Task: estimate the r²SCAN+rVV10 result for polar orthorhombic (Pca21) Hf0.75Zr0.25O2 with La on 12.5% of the cation sites and compensating vacancies on 3.12% of the O sites (stress-free, one quasi-random Hf21Zr7La4O62 cell, single domain, axis 1 the long one and 3 along the polarization as counted from fluorite) (remark: not checked against measurements).
Answer: elastic stiffness constant C$_{11}$ 313 GPa, elastic stiffness constant C$_{22}$ 354 GPa, elastic stiffness constant C$_{33}$ 346 GPa, elastic stiffness constant C$_{23}$ 137 GPa, elastic stiffness constant C$_{13}$ 140 GPa and elastic stiffness constant C$_{12}$ 129 GPa

Task: estimate the PBEsol result for wurtzite GaN doped with 41.7% Gd on the cation sites (σ = 0, monodomain, single SQS configuration, Ga$_{28}$Gd$_{20}$N$_{48}$) (remark: not checked against measurements).
Answer: elastic stiffness constant C$_{11}$ 196 GPa, elastic stiffness constant C$_{12}$ 110 GPa, elastic stiffness constant C$_{13}$ 111 GPa, elastic stiffness constant C$_{33}$ 187 GPa and elastic stiffness constant C$_{44}$ 49 GPa

Task: estimate the HSE06 result for Si-doped Pca21 HfO$_2$, 6.25% of cation sites, with (010)-layered dopants occupying adjacent cation planes in sequence (fully relaxed (zero stress), Hf$_{30}$Si$_2$O$_{64}$ supercell, single ferroelectric domain, Voigt axes 1 ∥ long lattice vector and 3 ∥ P counted from fluorite) (remark: not checked against measurements; the polar phase is strongly distorted; linear only in small strains).
Answer: elastic stiffness constant C$_{11}$ 255 GPa, elastic stiffness constant C$_{22}$ 428 GPa, elastic stiffness constant C$_{33}$ 419 GPa, elastic stiffness constant C$_{23}$ 152 GPa, elastic stiffness constant C$_{13}$ 98 GPa and elastic stiffness constant C$_{12}$ 116 GPa

Task: estimate the r²SCAN+rVV10 result for the polar Pca2₁ phase of ZrO$_2$ with 3.12 cat.% Ca and compensating vacancies on 1.56% of O sites ((001) film, -1% biaxial strain, Zr$_{31}$CaO$_{63}$ SQS cell, single domain, axis 1 = long axis, axis 3 ∥ P (fluorite reference)) (remark: not checked against measurements).
Answer: elastic stiffness constant C$_{11}$ 396 GPa, elastic stiffness constant C$_{22}$ 377 GPa, elastic stiffness constant C$_{33}$ 385 GPa, elastic stiffness constant C$_{23}$ 134 GPa, elastic stiffness constant C$_{13}$ 127 GPa and elastic stiffness constant C$_{12}$ 171 GPa

Task: estimate the r2SCAN result for wurtzite Al0.75Sc0.25N with Si on 6.25% of the cation sites and compensating vacancies on 2.08% of the cation sites ((0001) film at +3% biaxial strain, one quasi-random Al32Sc12Si3N48 cell, single domain) (remark: not checked against measurements).
Answer: elastic stiffness constant C$_{11}$ 287 GPa, elastic stiffness constant C$_{12}$ 113 GPa, elastic stiffness constant C$_{13}$ 112 GPa, elastic stiffness constant C$_{33}$ 170 GPa and elastic stiffness constant C$_{44}$ 117 GPa

Task: estimate the LDA result for wz-AlN:Ca,Zr with 16.7% Ca and 16.7% Zr as percentages of all cation sites (single-domain (0001) epitaxial film, -2% biaxial strain, alloy modeled by one Al$_{32}$Ca$_8$Zr$_8$N$_{48}$ SQS) (remark: not checked against measurements).
Answer: elastic stiffness constant C$_{11}$ 272 GPa, elastic stiffness constant C$_{12}$ 143 GPa, elastic stiffness constant C$_{13}$ 130 GPa, elastic stiffness constant C$_{33}$ 251 GPa and elastic stiffness constant C$_{44}$ 64 GPa

Task: estimate the r2SCAN result for wz-AlN:Mg,Ti with 16.7% Mg and 16.7% Ti as percentages of all cation sites (single-domain (0001) epitaxial film, -1% biaxial strain, alloy modeled by one Al$_{32}$Mg$_8$Ti$_8$N$_{48}$ SQS) (remark: not checked against measurements).
Answer: elastic stiffness constant C$_{11}$ 344 GPa, elastic stiffness constant C$_{12}$ 147 GPa, elastic stiffness constant C$_{13}$ 119 GPa, elastic stiffness constant C$_{33}$ 290 GPa and elastic stiffness constant C$_{44}$ 97 GPa

Q: What does PBEsol give for wurtzite GaN with Mg on 25% of the cation sites and Ti on 25% of the cation sites (stress-free, one quasi-random Ga24Mg12Ti12N48 cell, single domain) (remark: not checked against measurements)?
A: The elastic stiffness constant C$_{11}$ is 265 GPa, the elastic stiffness constant C$_{12}$ is 126 GPa, the elastic stiffness constant C$_{13}$ is 111 GPa, the elastic stiffness constant C$_{33}$ is 232 GPa and the elastic stiffness constant C$_{44}$ is 72 GPa.

Task: estimate the r2SCAN result for lanthanum- and yttrium-doped Pca2_1 ZrO$_2$ with the two dopants on 3.12% and 3.12% of the cation sites respectively and 1.56% of the O sites vacant for charge compensation (zero external stress, one Zr$_{30}$LaYO$_{63}$ SQS supercell, one domain, index 1 for the long axis and 3 for the polar axis, pointing along P relative to fluorite) (remark: not checked against measurements).
Answer: elastic stiffness constant C$_{11}$ 337 GPa, elastic stiffness constant C$_{22}$ 357 GPa, elastic stiffness constant C$_{33}$ 359 GPa, elastic stiffness constant C$_{23}$ 117 GPa, elastic stiffness constant C$_{13}$ 101 GPa and elastic stiffness constant C$_{12}$ 129 GPa

Q: What does HSE06 give for polar orthorhombic (Pca21) HfO$_2$ with Gd on 6.25% of the cation sites and Nb on 6.25% of the cation sites (zero external stress, one Hf$_{28}$Gd$_2$Nb$_2$O$_{64}$ SQS supercell, one domain, index 1 for the long axis and 3 for the polar axis, pointing along P relative to fluorite) (remark: not checked against measurements)?
A: The elastic stiffness constant C$_{11}$ is 347 GPa, the elastic stiffness constant C$_{22}$ is 407 GPa, the elastic stiffness constant C$_{33}$ is 398 GPa, the elastic stiffness constant C$_{23}$ is 129 GPa, the elastic stiffness constant C$_{13}$ is 99 GPa and the elastic stiffness constant C$_{12}$ is 132 GPa.

Q: What does PBEsol give for polar orthorhombic (Pca21) ZrO2 with Zn on 3.12% of the cation sites and Mo on 3.12% of the cation sites (stress-free, one quasi-random Zr30ZnMoO64 cell, single domain, axis 1 the long one and 3 along the polarization as counted from fluorite) (remark: not checked against measurements)?
A: The elastic stiffness constant C$_{11}$ is 324 GPa, the elastic stiffness constant C$_{22}$ is 355 GPa, the elastic stiffness constant C$_{33}$ is 350 GPa, the elastic stiffness constant C$_{23}$ is 118 GPa, the elastic stiffness constant C$_{13}$ is 97 GPa and the elastic stiffness constant C$_{12}$ is 126 GPa.

Q: What does r²SCAN+rVV10 give for wz-AlN:In,Lu with 4.17% In and 4.17% Lu as percentages of all cation sites (σ = 0, monodomain, single SQS configuration, Al$_{44}$In$_2$Lu$_2$N$_{48}$) (remark: not checked against measurements)?
A: The elastic stiffness constant C$_{11}$ is 376 GPa, the elastic stiffness constant C$_{12}$ is 140 GPa, the elastic stiffness constant C$_{13}$ is 112 GPa, the elastic stiffness constant C$_{33}$ is 352 GPa and the elastic stiffness constant C$_{44}$ is 112 GPa.

Q: What does r2SCAN give for wurtzite Al0.67Sc0.33N with La on 4.17% of the cation sites (stress-free, one quasi-random Al30Sc16La2N48 cell, single domain) (remark: not checked against measurements)?
A: The elastic stiffness constant C$_{11}$ is 285 GPa, the elastic stiffness constant C$_{12}$ is 141 GPa, the elastic stiffness constant C$_{13}$ is 124 GPa, the elastic stiffness constant C$_{33}$ is 209 GPa and the elastic stiffness constant C$_{44}$ is 92 GPa.

Q: What does PBEsol give for wurtzite GaN doped with 16.7% Y on the cation sites (single-domain (0001) epitaxial film, +3% biaxial strain, alloy modeled by one Ga$_{40}$Y$_8$N$_{48}$ SQS) (remark: not checked against measurements)?
A: The elastic stiffness constant C$_{11}$ is 241 GPa, the elastic stiffness constant C$_{12}$ is 97 GPa, the elastic stiffness constant C$_{13}$ is 94 GPa, the elastic stiffness constant C$_{33}$ is 230 GPa and the elastic stiffness constant C$_{44}$ is 81 GPa.

Task: estimate the r2SCAN result for polar o-ZrO$_2$ with 6.25% of the cations replaced by Al, placed by filling adjacent cation planes normal to its b axis in turn, and 1.56% of the O sites vacant for compensation (fully relaxed (zero stress), Zr$_{30}$Al$_2$O$_{63}$ supercell, single ferroelectric domain, Voigt axes 1 ∥ long lattice vector and 3 ∥ P counted from fluorite) (remark: not checked against measurements).
Answer: elastic stiffness constant C$_{11}$ 287 GPa, elastic stiffness constant C$_{22}$ 379 GPa, elastic stiffness constant C$_{33}$ 383 GPa, elastic stiffness constant C$_{23}$ 128 GPa, elastic stiffness constant C$_{13}$ 86 GPa and elastic stiffness constant C$_{12}$ 119 GPa

Task: estimate the r2SCAN result for Hf$_{0.5}$Zr$_{0.5}$O$_2$, polar orthorhombic phase (Pca21) ((001) film, +1% biaxial strain, Hf$_{16}$Zr$_{16}$O$_{64}$ SQS cell, single domain, axis 1 = long axis, axis 3 ∥ P (fluorite reference)) (remark: not checked against measurements).
Answer: elastic stiffness constant C$_{11}$ 312 GPa, elastic stiffness constant C$_{22}$ 391 GPa, elastic stiffness constant C$_{33}$ 378 GPa, elastic stiffness constant C$_{23}$ 120 GPa, elastic stiffness constant C$_{13}$ 86 GPa and elastic stiffness constant C$_{12}$ 108 GPa

Task: estimate the r²SCAN+rVV10 result for vacancy-compensated HfO$_2$:Al (space group Pca21, 12.5 at.% Al on a cation basis, 3.12% of O sites empty, dopants filling neighboring cation planes ⊥ c in turn) (fully relaxed (zero stress), Hf$_{28}$Al$_4$O$_{62}$ supercell, single ferroelectric domain, Voigt axes 1 ∥ long lattice vector and 3 ∥ P counted from fluorite) (remark: not checked against measurements).
Answer: elastic stiffness constant C$_{11}$ 296 GPa, elastic stiffness constant C$_{22}$ 387 GPa, elastic stiffness constant C$_{33}$ 389 GPa, elastic stiffness constant C$_{23}$ 130 GPa, elastic stiffness constant C$_{13}$ 79 GPa and elastic stiffness constant C$_{12}$ 121 GPa

Q: What does r2SCAN give for wz-AlN:Mg,Si with 8.33% Mg and 8.33% Si as percentages of all cation sites (single-domain (0001) epitaxial film, +2% biaxial strain, alloy modeled by one Al$_{40}$Mg$_4$Si$_4$N$_{48}$ SQS) (remark: not checked against measurements)?
A: The elastic stiffness constant C$_{11}$ is 352 GPa, the elastic stiffness constant C$_{12}$ is 105 GPa, the elastic stiffness constant C$_{13}$ is 102 GPa, the elastic stiffness constant C$_{33}$ is 306 GPa and the elastic stiffness constant C$_{44}$ is 124 GPa.

Q: What does r²SCAN+rVV10 give for wurtzite Al$_{0.75}$Sc$_{0.25}$N doped with 2.08% La on the cation sites (σ = 0, monodomain, single SQS configuration, Al$_{35}$Sc$_{12}$LaN$_{48}$) (remark: not checked against measurements)?
A: The elastic stiffness constant C$_{11}$ is 317 GPa, the elastic stiffness constant C$_{12}$ is 145 GPa, the elastic stiffness constant C$_{13}$ is 127 GPa, the elastic stiffness constant C$_{33}$ is 250 GPa and the elastic stiffness constant C$_{44}$ is 98 GPa.

Q: What does PBEsol give for the polar Pca2₁ phase of Hf$_{0.5}$Zr$_{0.5}$O$_2$ with 6.25 cat.% Ca and compensating vacancies on 3.12% of O sites (zero external stress, one Hf$_{15}$Zr$_{15}$Ca$_2$O$_{62}$ SQS supercell, one domain, index 1 for the long axis and 3 for the polar axis, pointing along P relative to fluorite) (remark: not checked against measurements)?
A: The elastic stiffness constant C$_{11}$ is 344 GPa, the elastic stiffness constant C$_{22}$ is 357 GPa, the elastic stiffness constant C$_{33}$ is 361 GPa, the elastic stiffness constant C$_{23}$ is 125 GPa, the elastic stiffness constant C$_{13}$ is 116 GPa and the elastic stiffness constant C$_{12}$ is 142 GPa.

Task: estimate the r²SCAN+rVV10 result for polar orthorhombic Hf$_{0.5}$Zr$_{0.5}$O$_2$ with Ti substituting for 6.25% of the cations ((001) film, +1% biaxial strain, Hf$_{15}$Zr$_{15}$Ti$_2$O$_{64}$ SQS cell, single domain, axis 1 = long axis, axis 3 ∥ P (fluorite reference)) (remark: not checked against measurements).
Answer: elastic stiffness constant C$_{11}$ 266 GPa, elastic stiffness constant C$_{22}$ 371 GPa, elastic stiffness constant C$_{33}$ 362 GPa, elastic stiffness constant C$_{23}$ 106 GPa, elastic stiffness constant C$_{13}$ 63 GPa and elastic stiffness constant C$_{12}$ 82 GPa

Task: estimate the LDA result for the polar Pca2₁ phase of HfO$_2$ with 3.12 cat.% Ba and compensating vacancies on 1.56% of O sites (zero external stress, one Hf$_{31}$BaO$_{63}$ SQS supercell, one domain, index 1 for the long axis and 3 for the polar axis, pointing along P relative to fluorite) (remark: not checked against measurements).
Answer: elastic stiffness constant C$_{11}$ 406 GPa, elastic stiffness constant C$_{22}$ 378 GPa, elastic stiffness constant C$_{33}$ 376 GPa, elastic stiffness constant C$_{23}$ 127 GPa, elastic stiffness constant C$_{13}$ 127 GPa and elastic stiffness constant C$_{12}$ 158 GPa

Task: estimate the r2SCAN result for wz-ZnO:Na,Ga with 25% Na and 25% Ga as percentages of all cation sites (σ = 0, monodomain, single SQS configuration, Zn$_{24}$Na$_{12}$Ga$_{12}$O$_{48}$) (remark: not checked against measurements; the gap is narrow, which makes responses unsure).
Answer: elastic stiffness constant C$_{11}$ 152 GPa, elastic stiffness constant C$_{12}$ 87 GPa, elastic stiffness constant C$_{13}$ 81 GPa, elastic stiffness constant C$_{33}$ 152 GPa and elastic stiffness constant C$_{44}$ 34 GPa

Q: What does r²SCAN+rVV10 give for polar orthorhombic (Pca21) Hf0.5Zr0.5O2 with Y on 12.5% of the cation sites and Nb on 12.5% of the cation sites (stress-free, one quasi-random Hf12Zr12Y4Nb4O64 cell, single domain, axis 1 the long one and 3 along the polarization as counted from fluorite) (remark: not checked against measurements)?
A: The elastic stiffness constant C$_{11}$ is 340 GPa, the elastic stiffness constant C$_{22}$ is 375 GPa, the elastic stiffness constant C$_{33}$ is 360 GPa, the elastic stiffness constant C$_{23}$ is 120 GPa, the elastic stiffness constant C$_{13}$ is 97 GPa and the elastic stiffness constant C$_{12}$ is 130 GPa.